First-principles data

## In3AlN4 (Pmmm)
GGA-PBE results
theoretical band gap: 0.3 eV

## germanium monoarsenide, sheet
r²SCAN results
electron affinity: 3.7 eV

## zinc-blende hafnium(IV) carbide, (110) surface, 7.1 Å film
GGA-PBEsol results
remark: doubtful: it includes the strain energy of another functional's geometry
surface energy: 2.1 J/m²
observed: HfC (phase not stated): mean surface energy = 2.13 J/m² (1723 K, multiphase equilibrium)

## rock-salt strontium monotelluride, (110) surface, 9.4 Å film
GGA-PBEsol results
surface energy: 0.6 J/m²